With transition-state theory on r2SCAN+rVV10 (no better than guessing on published processes), we obtain for the initial uptake of tricarbonyl(trimethylenemethane)ruthenium after the inhibitor butylamine (100 Pa; a full layer wherever it stays) on pristine Ru(0001) against a methylated amorphous SiO<sub>2</sub> model of SiOCH bearing 2.8 Si-CH<sub>3</sub> and 1.4 OH groups per nm² (p<sub>precursor</sub> = 10 Pa) (remark: this method missed its lab check on sticking probabilities; first steps on ideal surfaces, not a film's selectivity; one patch of a glass that a learned potential made; the slab may have a lower form; this approach missed its lab check on selectivity; uptake on Ru(0001) is rough; uptake on SiOCH may be too low) a log10 of the relative uptake rate on Ru(0001) versus SiOCH at 150 °C of 9.8.